Within r2SCAN+rVV10, In3IBr2 (No. 139) is found to have an average QTAIM atomic volume of In of 31.8 Å^3, an average QTAIM atomic volume of I of 46.8 Å^3 and an average QTAIM atomic volume of Br of 40.1 Å^3.